Simulation summary

- PdAuZnIn (F-43m): r²SCAN mean Bader basin volume (Pd) 18.1 Å³, mean Bader basin volume (Au) 20.8 Å³, mean Bader basin volume (Zn) 12.4 Å³, mean Bader basin volume (In) 15.3 Å³
- C40H26Br2 (C2, No. 5): r2SCAN+rVV10 mean Bader basin volume (C) 10.8 Å³, mean Bader basin volume (H) 6.8 Å³, mean Bader basin volume (Br) 35.6 Å³
- IrVTi2 (Ama2, No. 40): r²SCAN mean Bader basin volume (Ti) 10.6 Å³, mean Bader basin volume (V) 12.4 Å³, mean Bader basin volume (Ir) 26.0 Å³
- SnPuCsCl6 (P312, No. 149): r2SCAN+U mean Bader basin volume (Cs) 40.5 Å³, mean Bader basin volume (Pu) 20.8 Å³, mean Bader basin volume (Sn) 22.8 Å³, mean Bader basin volume (Cl) 36.1 Å³
- Zn2Mg2Y (I4/mmm, No. 139): r²SCAN mean Bader basin volume (Y) 18.6 Å³, mean Bader basin volume (Mg) 8.3 Å³, mean Bader basin volume (Zn) 34.8 Å³
- NbSi (P2_13, No. 198): r²SCAN mean Bader basin volume (Nb) 14.7 Å³, mean Bader basin volume (Si) 17.3 Å³
- CrGeNbO6 (P42nm): r2SCAN+U mean Bader basin volume (Cr) 7.8 Å³, mean Bader basin volume (Ge) 6.0 Å³, mean Bader basin volume (Nb) 8.8 Å³, mean Bader basin volume (O) 11.8 Å³
- GdI4 (C2/m, No. 12): r2SCAN+rVV10 mean Bader basin volume (Gd) 18.2 Å³, mean Bader basin volume (I) 50.9 Å³
- BaPt3GeSi (Cmcm): r²SCAN mean Bader basin volume (Ba) 26.3 Å³, mean Bader basin volume (Pt) 27.1 Å³, mean Bader basin volume (Ge) 16.1 Å³, mean Bader basin volume (Si) 10.0 Å³
- Co2CrW (P4/mmm, No. 123): r²SCAN mean Bader basin volume (W) 14.2 Å³, mean Bader basin volume (Cr) 9.8 Å³, mean Bader basin volume (Co) 11.7 Å³
- AuNi8Ca3 (R3m, No. 160): r²SCAN mean Bader basin volume (Ca) 11.9 Å³, mean Bader basin volume (Ni) 14.5 Å³, mean Bader basin volume (Au) 21.0 Å³
- C14H12N6S2 (P-1): r2SCAN+rVV10 mean Bader basin volume (C) 9.7 Å³, mean Bader basin volume (H) 6.2 Å³, mean Bader basin volume (N) 14.7 Å³, mean Bader basin volume (S) 23.6 Å³